Calculated properties

## Ge1 Sc1 Zr1 (001) (space group P4/nmm, tetragonal), film 15.0 angstroms in thickness
HSE results
remark: doubtful: it includes the strain energy of another functional's geometry
surface energy: 1.0 J/m2

## Ca2LaGa6 (space group P6/mmm), (10-10) surface, 19.1 Å film
GGA-PBEsol results
surface energy: 1.2 J/m2

## C3 V4 (11-20) (space group R-3m, rhombohedral), film 4.3 angstroms in thickness
r²SCAN results
surface energy: 3.4 J/m2

## Mo2 Ta2 W3 (0001) (space group R-3m, rhombohedral), film 12.9 angstroms in thickness
LDA results
remark: doubtful: it includes the strain energy of another functional's geometry
surface energy: 4.4 J/m2

## Fe1 Ni3 P2 (110) (space group C2/c, monoclinic), film 13.5 angstroms in thickness
SevenNet-0 (machine-learned potential) results
surface energy: 1.2 J/m2

## Au1 Bi2 Sb1 (10-10) (space group R-3m, rhombohedral), film 11.2 angstroms in thickness
r²SCAN results
surface energy: 0.5 J/m2

## Ir2 Rh1 (100) (space group I4/mmm, tetragonal), film 5.4 angstroms in thickness
MACE-MPA-0 (machine-learned potential) results
surface energy: 2.8 J/m2

## Hf1 Ru3 Sc2 (101) (space group P4/mmm, tetragonal), film 12.1 angstroms in thickness
HSE results
remark: doubtful: it includes the strain energy of another functional's geometry
surface energy: 2.5 J/m2

## Bi1 In1 Sn1 (110) (space group F-43m, cubic), film 12.9 angstroms in thickness
r²SCAN results
surface energy: 0.3 J/m2

## ThAu2In (space group Fm-3m), (110) surface, 10.0 Å film
r2SCAN+SOC results
remark: doubtful: it includes the strain energy of another functional's geometry
surface energy: 1.1 J/m2

## Ba1 Ir1 P2 Rh1 (100) (space group I-4m2, tetragonal), film 7.8 angstroms in thickness
MACE-MPA-0 (machine-learned potential) results
remark: doubtful: the cells may differ in a second way, such as a distortion that only some of them made, so their differences needn't come from the stated change
surface energy: 0.9 J/m2

## Ba2 O1 P2 Sr2 (100) (space group I4/mmm, tetragonal), film 9.6 angstroms in thickness
LDA results
surface energy: 0.7 J/m2